Simulation summary

- [Pb(C₃H₄N₂)(OH)(H₂O)₂]+ in aqueous media, distorted seesaw, singlet, ligand bound by 1 ring N, protonated at ring N; ligand, in any protonation state: pyrazole: ωB97M-V/SMD//B3LYP-D4 with no outer waters WBI(Pb–N_ring) 0.36, WBO(Pb–OH) 0.55, Pb–O(H2O) WBI 0.19